{"formula": "wurtzite AlN", "sg": "P63mc", "case": "mercury replacing aluminum, charge 0, spin 1/2, about C3v symmetry, nucleus: Al with 4 N at 1.89 to 1.90 Å, 2.78 Å from the atom with the most spin", "xc": "DD-PBE0 on HSE06 geometries", "e²qQ/h of ²⁷Al [MHz]": 1.52, "Voronoi spin population of the atom [electrons]": -0.002}
{"formula": "GaN(0001) with OH on three in four of the top Ga atoms and H2O on the rest", "case": "recoil ejection of H2O from the surface, H2O with 1 O-Ga bond to the surface given 2.574 eV of translational energy straight out along the normal, its O starting 0.52 Å under the highest atom, single run in a 1.05 nm² cell at 0 K", "xc": "r2SCAN molecular dynamics", "remark": "may be off, as the trajectory didn't conserve energy well", "change in potential energy ΔU at t = 10.3 fs [eV]": 0.67, "change in potential energy ΔU at t = 23.8 fs [eV]": 1.35, "change in potential energy ΔU at t = 38.8 fs [eV]": 1.73, "change in potential energy ΔU at t = 56.8 fs [eV]": 1.91, "change in potential energy ΔU at t = 76.3 fs [eV]": 1.98}
{"formula": "β-Si3N4(0001) surface with 6.0 NH2/nm² and 6.0 NH/nm²", "case": "reaction Ga-N-H* + AlMe3 → Ga-N-AlMe2* + CH4 (next cycle's ligand exchange; following N-H* + GaMe3 → N-GaMe2* + CH4 and then N-GaMe2* + NH3 → N-GaMe(NH2)* + CH4 and then N-GaMe(NH2)* + NH3 → N-Ga(NH2)2* + CH4; the grafted Ga is bonded to one N and one NH2 of the surface), 1.50 nm² surface cell", "xc": "r2SCAN+rVV10", "TS bond length of the new H-C bond [Å]": 1.40, "TS bond length of the new Al-N bond [Å]": 1.88, "saddle-point distance R(N···H) of the bond broken in the reaction [Å]": 1.39, "saddle-point distance R(Al···C) of the bond broken in the reaction [Å]": 2.19, "lower limit of the transition-state imaginary vibrational frequency [1/cm]": 1350}
{"formula": "a-InGaZnO (In:Ga:Zn = 1:2:1)", "case": "Zn atom (bonded to 4 O at 1.90 to 2.02 Å), quenched structure 5, no defects", "xc": "r2SCAN with semicore states", "remark": "such values missed their lab check; a learned potential made the glass", "⁶⁷Zn quadrupolar coupling constant C_Q [MHz]": 17.1}
{"formula": "hydroxylated monoclinic HfO2(-111), with 2.3 terminal OH and 2.3 bridging OH per nm², after 3.1 exchanges per nm² of OH for Cl", "case": "one impact of a neutral 25 eV Ar atom, incident along the normal, aimed at a point 0.1 Å from the highest Hf atom, on a line that passes 1.87 Å from O at the top and 0.10 Å from Hf 1.0 Å below the top, slab at 0 K", "xc": "r2SCAN molecular dynamics", "remark": "not checked against measurements; the total energy wasn't well conserved; one trajectory, not a mean", "reflected Ar kinetic energy [eV]": 11.02, "fraction of incident energy retained by the reflected Ar [%]": 44.1}
{"formula": "Ir1 Si1", "sg": "Pnma", "case": "beryllium replacing iridium", "xc": "optB86b-vdW on r2SCAN geometries", "remark": "not checked against measurements", "dissolution energy of Be with elemental bulk Be and Ir as reference states [eV]": 0.89}
{"formula": "near-interface V_Ga at the Al2O3/In0.5Ga0.5As(001) interface, As-terminated", "case": "2.4 Å into the In0.5Ga0.5As from interface 2, lower As-terminated (001) In0.5Ga0.5As surface against Al2O3, 4 As nearest neighbours", "xc": "DFT (r2SCAN)", "remark": "one site in one model; one charge is only metastable; the defect moves or rebonds away from this site; not converged with the cell's size; the same calculation in HSE06 missed its lab check", "trap energy ET − EV for the -1/-3 transition, with respect to the In0.5Ga0.5As valence band [eV]": 0.84}
{"formula": "C-on-O substitutional defect near the amorphous HfO2/amorphous In2O3 heterointerface", "case": "2.3 Å deep in a-In2O3, measured from interface 1", "xc": "TASK", "remark": "one site in one model; shallow levels aren't counted; includes a wider rearrangement of the stack; a lower state of another sort isn't counted", "stable defect charge at EF − EV = 0, with EV that of a-In2O3 [e]": 6, "charge state of lowest formation energy at the conduction band minimum of amorphous In2O3 [e]": 4}
{"formula": "a-La2Si2O7", "case": "one Kr atom, at one cell's bottleneck, in a ring of 5 La and 5 O atoms, centred 1.63 Å from the nearest atom of the undisturbed glass, closest contact Kr to O 2.67 Å", "xc": "rev-vdW-DF2 on r2SCAN+rVV10 geometries", "remark": "not checked against measurements; a learned potential made the glass; bonds of the glass change; a lower path may be missing; the top is approximate, as no saddle converged", "energy barrier for permeation from the gas phase to the highest saddle point on the most favourable path through the glass [eV]": 3.42, "diffusion activation energy ED (maximum along the most favourable pathway through the glass, measured from the most stable site) [eV]": 3.34}
{"formula": "fully H-terminated diamond(111) (1 ML, one H per top-layer C)", "case": "etch step (*C)3CH + H(g) → (*C)2CH2 + *C• (H• breaking the C-C back bond), 0.88 nm² supercell", "xc": "transition-state theory on rev-vdW-DF2//r2SCAN+rVV10", "remark": "r2SCAN+rVV10 missed its lab check on barriers; a lower path may exist; semilocal DFT tends to lower or remove radicals' barriers", "log base 10 of the number of barrier crossings per second per open site from the gas at 25 °C and 1 Torr": -28.6, "log base 10 of the number of barrier crossings per second per open site from the gas at 250 °C and 1 Torr": -14.2, "log base 10 of the number of barrier crossings per second per open site from the gas at 600 °C and 1 Torr": -6.6, "log10 of the rate constant in s⁻¹ for reaction from the adsorbed state at 25 °C": -24.0}
{"formula": "one tin atom on free-standing monolayer 1H-MoTe2 with one molybdenum vacancy", "xc": "r2SCAN+rVV10", "remark": "not checked against measurements; a trap on the path costs more to leave; leaving the opening costs more", "barrier to cross the sheet from its landing position [eV]": 0.54}
{"formula": "monoclinic ZrO2", "case": "beryllium replacing zirconium, charge -2, C1 symmetry, atom: the defect's Be, with 3 O and 1 Zr as neighbours", "xc": "DFT (r2SCAN)", "Einstein wavenumber ν̃_E in the stiffest direction with the remaining atoms held fixed [1/cm]": 892, "single-atom vibrational frequency along the axis of intermediate stiffness with all other atoms frozen [1/cm]": 706, "single-atom vibrational frequency in the softest direction with all other atoms frozen [1/cm]": 491}
{"formula": "clean GaP(110)", "case": "neutral Si atom on Ga's site, 1.25 nm² cell", "xc": "HSE06-D3(BJ)//r2SCAN+rVV10", "remark": "r2SCAN+rVV10 missed its lab check; its electronic state is in doubt", "energy change on moving the atom from the sixth layer to the top layer [eV]": -0.86, "segregation energy, 6th atomic layer → 2nd atomic layer (negative = favourable) [eV]": -0.58, "ΔE_seg(L6→L3), negative for favourable segregation [eV]": -0.39, "ΔE_seg (L6 → L4), <0 favourable [eV]": -0.25}
{"formula": "O4 Si1 Zr1", "sg": "I41/amd", "case": "interstitial hydrogen neighboring aluminum replacing silicon, charge -1, spin 1/2, about C1 symmetry, nucleus: Al with 4 O at 1.71 to 1.78 Å, part of the defect, 3.86 Å from the atom with the most spin", "xc": "DD-PBE0 on HSE06 geometries", "remark": "this charge is never the stable one", "e²qQ/h of ²⁷Al [MHz]": -11.9, "Voronoi spin population of the atom [electrons]": 0.001}
{"formula": "amorphous InGaZnO4 with 6.9 OH groups/nm²", "case": "C atom (in C4H11O3Si; bonded to 3 H and C; one of 2 alike) of the adsorbed product of the step O-Si(OEt)3* + H2O → O-Si(OH)(OEt)2* + EtOH (earlier: Si(OEt)4 binds at O-H and loses OEt as EtOH), surface coverage 0.86 nm⁻²", "xc": "r2SCAN on r2SCAN+rVV10 geometries", "remark": "one small patch, and a learned potential made the glass; the surface is metastable, as it has a lower form; the product may have lower forms", "Bader effective charge of carbon in the ground state [e]": 0.02, "Bader charge of C with the core hole (hole charge included) [e]": -1.12, "increase in the adsorbate's Bader electron population with the core hole (an overestimate of the charge transfer)": 0.07, "spread of initial-state C 1s binding-energy shifts over like sites (maximum minus minimum) [eV]": 0.30}
{"formula": "the aqueous cleavage of the Ti-N bond of Ti(OH)3-NHTi(OH)3 (a cluster model of the oxidised surface of a nitride of Ti) by HF2⁻", "case": "3 further explicit waters, etchant at 1 mol/L, a path on which the metal first binds the new group", "xc": "ωB97M-V/SMD//B3LYP-D4", "remark": "this method missed its lab check; includes the metal's uptake of water; the metal may hold too few waters; forms with a further bridge, which can be much lower, were left out", "Gibbs free energy of the product complex relative to the separated reactants at 25 °C [kJ/mol]": -141.7}
{"formula": "4H-SiC", "sg": "P63mc", "case": "B on C's site next to Ge on Si's site, 4H polytype, charge 0, spin 1/2, on the hexagonal site of Si and the quasi-cubic site of C, about C1 symmetry, nucleus: Si with 3 C at 1.87 to 1.90 Å and 1 B at 1.98 Å, 1.98 Å from the atom with the most spin", "xc": "PBEsol on HSE06 geometries", "Voronoi spin population of the atom [electrons]": 0.069}
{"formula": "initially clean rutile SnO2(110) with 2.3 adsorbed HF molecules per nm²", "case": "surface unit cell of 1.29 nm²", "xc": "r2SCAN+rVV10", "remark": "from a provisional projection; sensitive to the slab's thickness", "mean ICOHP of the intact O–Sn back bonds before modification, for surface O bonded to 1 H of the added atoms [eV]": -6.07, "post-modification mean ICOHP of surviving back bonds to Sn at surface O bonded to 1 added H [eV]": -4.21}
{"formula": "thermal ALD of HfSi onto the Si-terminated HfSi(210) substrate (b < c < a axis convention) with an Hf(N(CH3)2)4 → SiCl4 → H2 cycle", "case": "doses: 10 Pa for 2 s then 100 Pa for 10 s then 100 Pa for 10 s, with 5 s purges", "xc": "a mean-field microkinetic model on optB88-vdW//rev-vdW-DF2 (worse than guessing on published processes)", "remark": "this model missed its lab check; growth from the precursor alone may be false; the model has no sink for the precursor's carbon, so any that stays limits growth; saturation is unsure, as dense layers rebuild the surface; no growth of HfSi, with solid HfN favoured; that may be false, as this functional puts deposition too far uphill; not yet steady", "net number of Hf atoms deposited per unit area per cycle at 300 °C [atoms/nm²]": 0.0053, "net number of Si atoms deposited per unit area per cycle at 300 °C [atoms/nm²]": 0.017}
{"formula": "the aqueous cleavage of the Sc-N bond of ScCl2(H2O)-NHSc(OH)2(H2O) (a cluster model of ScN) by OH⁻", "case": "3 further explicit waters, etchant at 1 mol/L, hydrolysis", "xc": "ωB97M-V/SMD//B3LYP-D4", "remark": "this method missed its lab check; includes the metal's uptake of water; the metal may hold too few waters; forms with a further bridge, which can be much lower, were left out", "Gibbs free energy of the reactant complex relative to the separated reactants at 25 °C [kJ/mol]": -128.0, "free-energy level of the transition state relative to the separated reactants, Sc-N bond scission with H transfer, 25 °C [kJ/mol]": -74.1, "Gibbs free energy of the product complex relative to the separated reactants at 25 °C [kJ/mol]": -184.3}
{"formula": "gaseous AuBr2", "case": "name: gold dibromide", "xc": "binary-encounter-Bethe (BEB) theory on Hartree-Fock orbitals with an ωB97M-V threshold", "remark": "not checked against measurements", "total electron-impact ionization cross section at 10 eV [Å²]": 0.0107, "total electron-impact ionization cross section at 12 eV [Å²]": 0.366}
{"formula": "zinc-blende GaAs", "sg": "F-43m", "case": "Li on Ga's site, charge -2, Td symmetry", "xc": "HSE06 at r2SCAN's lattice", "average Li–As bond length (4 bonds of the defect Li, 64-site supercell, single k-point) [Å]": 2.406}
{"formula": "bare Ta(110)", "case": "W atom (in Cl4W; bonded to 4 Cl, and to 4 Ta of the surface) of the adsorbed product of the step WCl5 → WCl4* + Cl*, coverage 0.81 per nm²", "xc": "PBEsol ΔSCF on r2SCAN+rVV10 geometries", "remark": "not checked against measurements; the product may have lower forms; less sure for a transition metal in a compound", "W 4f7/2 BE shift from W with 6 bonded F neighbors in WF6 vapor (WF of the adsorbate-free surface added) [eV]": -9.15}
{"formula": "Si-doped Σ5 (001) twist grain boundary of bcc W", "case": "GB solute coverage = 1.0 atoms nm⁻²", "xc": "DFT (r2SCAN)", "remark": "this method missed its lab check", "solute segregation energy from its most stable site in bulk W to the most favourable segregation site (negative for exothermic segregation) [eV]": -1.63}